With DFT-PBEsol, we obtain for a (100)-oriented surface of InNi₂Sb [Pmn2₁, #31] (3.8 Å film) a nearest-neighbor distance averaged over all atoms of 2.471 Å, a distance between the top and bottom atomic planes of the slab of 3.173 Å and a shortest interatomic contact of 2.441 Å.

With DFT (LDA), we obtain for a (112̄0)-oriented surface of ordered MgS₀.₅Se₀.₅ [R3m, #160] (10.1 Å film) a nearest-neighbor distance averaged over all atoms of 2.415 Å, a distance between the top and bottom atomic planes of the slab of 8.609 Å and a shortest interatomic contact of 2.341 Å.

With PBE+D3(BJ), we obtain for an atomically thin sheet of MoSeTe [P2₁/m, #11] (2 layers) a nearest-neighbor distance averaged over all atoms of 2.607 Å, a thickness t measured between outermost atomic centres of 10.34 Å and an average layer-to-layer distance of 6.611 Å.

With DFT-PBEsol, we obtain for the (100) surface of AgCuAs2S2 [Pmn21] (3.8 Å film) a nearest-neighbor distance averaged over all atoms of 2.252 Å, a distance between the top and bottom atomic planes of the slab of 2.505 Å and a shortest interatomic contact of 2.181 Å.

With DFT-PBE, we obtain for a (010)-oriented surface of Nb₃O₈Ti [Cmmm, #65] (3.5 Å film) a nearest-neighbor distance averaged over all atoms of 1.958 Å, a distance between the top and bottom atomic planes of the slab of 2.554 Å and a shortest interatomic contact of 1.952 Å.

With DFT-r2SCAN, we obtain for a (112̄0)-oriented surface of anti-CdCl2-type Cs₂O (10.3 Å film) a nearest-neighbor distance averaged over all atoms of 2.710 Å, a distance between the top and bottom atomic planes of the slab of 8.696 Å and a shortest interatomic contact of 2.602 Å.

Calculations on a (111)-oriented surface of fluorite-type CoSi₂ [Fm3̄m, #225] (18.4 Å film) with DFT-PBEsol yield a nearest-neighbor distance averaged over all atoms of 2.291 Å, a distance between the top and bottom atomic planes of the slab of 16.73 Å and a shortest interatomic contact of 2.272 Å.

Calculations on a (010)-oriented surface of Mo₃TaW [Cm, #8] (6.7 Å film) with DFT-PBEsol yield a nearest-neighbor distance averaged over all atoms of 2.666 Å, a distance between the top and bottom atomic planes of the slab of 4.450 Å and a shortest interatomic contact of 2.640 Å.

With DFT-PBE, we obtain for a film with its surfaces parallel to the (010) planes of ordered Hf₀.₅Ti₀.₅Si (about 10 Å thick (on the ordered crystal's own axes), with Ta for the outermost Hf) a nearest-neighbor distance averaged over all atoms of 2.502 Å, a thickness t measured between outermost atomic centres of 9.282 Å and a minimum distance d_min from a substitution site to any atom in the rest of the slab of 2.470 Å.

Calculations on a (100)-oriented surface of AlGa₂Sb₃ [I4̄m2, #119] (6.6 Å film) with DFT-r2SCAN yield a nearest-neighbor distance averaged over all atoms of 2.657 Å, a distance between the top and bottom atomic planes of the slab of 4.890 Å and a shortest interatomic contact of 2.643 Å.

With r2SCAN+rVV10, we obtain for an atomically thin sheet of ordered W₀.₅Mo₀.₅Te₂ [Cm, #8] (4 layers) a nearest-neighbor distance averaged over all atoms of 2.721 Å, a thickness t measured between outermost atomic centres of 24.99 Å and an average layer-to-layer distance of 7.133 Å.

Calculations on a (0001)-oriented surface of C40 Ge₂Ta (11.2 Å film) with DFT-PBEsol yield a nearest-neighbor distance averaged over all atoms of 2.599 Å, a distance between the top and bottom atomic planes of the slab of 9.383 Å and a shortest interatomic contact of 2.547 Å.

Calculations on the (010) surface of TiNbGe2 [Cmmm] (7.0 Å film) with DFT-PBEsol yield a nearest-neighbor distance averaged over all atoms of 2.610 Å, a distance between the top and bottom atomic planes of the slab of 4.737 Å and a shortest interatomic contact of 2.595 Å.

With DFT-PBEsol, we obtain for a (110)-oriented surface of BeTe [F4̄3m, #216] (9.9 Å film) a nearest-neighbor distance averaged over all atoms of 2.391 Å, a distance between the top and bottom atomic planes of the slab of 8.258 Å and a shortest interatomic contact of 2.362 Å.

With DFT (LDA), we obtain for the (100) surface of Sr2HfSnO6 [I4/m] (8.5 Å film) a nearest-neighbor distance averaged over all atoms of 2.085 Å, a distance between the top and bottom atomic planes of the slab of 7.658 Å and a shortest interatomic contact of 1.911 Å.

With DFT-PBE, we obtain for a (001)-oriented surface of rock-salt HfN [Fm3̄m, #225] (6.8 Å film) a nearest-neighbor distance averaged over all atoms of 2.204 Å, a distance between the top and bottom atomic planes of the slab of 4.732 Å and a shortest interatomic contact of 2.133 Å.

Calculations on an atomically thin sheet of BiSbTe₃ [R3̄m, #166] (2 layers) with PBE+D3(BJ) yield a nearest-neighbor distance averaged over all atoms of 3.057 Å, a thickness t measured between outermost atomic centres of 17.58 Å and an average layer-to-layer distance of 10.19 Å.

With DFT-PBE, we obtain for a (110)-oriented surface of zinc-blende AlN (12.4 Å film) a nearest-neighbor distance averaged over all atoms of 1.868 Å, a distance between the top and bottom atomic planes of the slab of 10.87 Å and a shortest interatomic contact of 1.794 Å.

Calculations on a (101)-oriented surface of B₂C₂Y [P4/mbm, #127] (8.8 Å film) with DFT-PBEsol yield a nearest-neighbor distance averaged over all atoms of 1.702 Å, a distance between the top and bottom atomic planes of the slab of 7.800 Å and a shortest interatomic contact of 1.500 Å.

Calculations on an atomically thin sheet of ordered InSe₀.₅S₀.₅ [P3̄m1, #164] (3 layers) with PBE+D3(BJ) yield a nearest-neighbor distance averaged over all atoms of 2.595 Å, a thickness t measured between outermost atomic centres of 21.72 Å and an average layer-to-layer distance of 8.223 Å.

With DFT-PBE, we obtain for a (112̄0)-oriented surface of MgPbSSe [R3m, #160] (6.1 Å film) a nearest-neighbor distance averaged over all atoms of 2.588 Å, a distance between the top and bottom atomic planes of the slab of 4.302 Å and a shortest interatomic contact of 2.379 Å.

With DFT-PBEsol, we obtain for the (11-20) surface of rhombohedral Bi [R-3m] (4.5 Å film) a nearest-neighbor distance averaged over all atoms of 3.022 Å, a distance between the top and bottom atomic planes of the slab of 1.925 Å and a shortest interatomic contact of 3.022 Å.

Calculations on the (010) surface of Lu3Pt2NiBi3 [Imm2] (13.7 Å film) with DFT-PBEsol yield a nearest-neighbor distance averaged over all atoms of 2.732 Å, a distance between the top and bottom atomic planes of the slab of 11.77 Å and a shortest interatomic contact of 2.622 Å.

With DFT-PBEsol, we obtain for a (100)-oriented surface of O₄TaV [I4̄m2, #119] (7.7 Å film) a nearest-neighbor distance averaged over all atoms of 1.912 Å, a distance between the top and bottom atomic planes of the slab of 6.285 Å and a shortest interatomic contact of 1.834 Å.

Calculations on a (001)-oriented surface of Cu [Fm3̄m, #225] (8.9 Å film) with DFT-r2SCAN yield a nearest-neighbor distance averaged over all atoms of 2.493 Å, a distance between the top and bottom atomic planes of the slab of 7.033 Å and a shortest interatomic contact of 2.484 Å.

Calculations on a (112̄0)-oriented surface of Co₂GeNiSi [P3m1, #156] (3.8 Å film) with DFT-PBEsol yield a nearest-neighbor distance averaged over all atoms of 2.307 Å, a distance between the top and bottom atomic planes of the slab of 2.310 Å and a shortest interatomic contact of 2.276 Å.

With DFT-PBEsol, we obtain for a (111)-oriented surface of face-centered cubic Au (7.1 Å film) a nearest-neighbor distance averaged over all atoms of 2.882 Å, a distance between the top and bottom atomic planes of the slab of 4.746 Å and a shortest interatomic contact of 2.882 Å.

With DFT (LDA), we obtain for the (010) surface of TiTaNbMo3 [Cmm2] (4.5 Å film) a nearest-neighbor distance averaged over all atoms of 2.562 Å, a distance between the top and bottom atomic planes of the slab of 2.248 Å and a shortest interatomic contact of 2.437 Å.

Calculations on the (10-11) surface of CdAl4 [R-3m] (10.0 Å film) with DFT-PBEsol yield a nearest-neighbor distance averaged over all atoms of 2.751 Å, a distance between the top and bottom atomic planes of the slab of 8.367 Å and a shortest interatomic contact of 2.704 Å.

With DFT-PBEsol, we obtain for a film with its surfaces parallel to the (101̄0) planes of PdTe₂ (about 10 Å thick, with Se for the outermost Te) a nearest-neighbor distance averaged over all atoms of 2.595 Å, a thickness t measured between outermost atomic centres of 8.583 Å and a minimum distance d_min from a substitution site to any atom in the rest of the slab of 2.544 Å.

With DFT-PBE, we obtain for a (100)-oriented surface of O₄TiV [Cmmm, #65] (9.8 Å film) a nearest-neighbor distance averaged over all atoms of 1.873 Å, a distance between the top and bottom atomic planes of the slab of 8.993 Å and a shortest interatomic contact of 1.790 Å.

With DFT-PBE, we obtain for a (100)-oriented surface of BiNaSSe [Pmn2₁, #31] (6.3 Å film) a nearest-neighbor distance averaged over all atoms of 2.730 Å, a distance between the top and bottom atomic planes of the slab of 5.980 Å and a shortest interatomic contact of 2.653 Å.